DFT results

an O vacancy with added S near the interface of amorphous HfO2 on amorphous SiO2, 1.2 Å into the amorphous HfO2 from interface 1 by r2SCAN (remark: one site in one model; the passivant doesn't stay bonded at the defect; the defect moves or rebonds away from this site; includes a wider rearrangement of the stack; an unsure charge correction; the same calculation in HSE06 missed its lab check) => +6/+4 CTL referenced to the VBM of amorphous HfO2 1.00 eV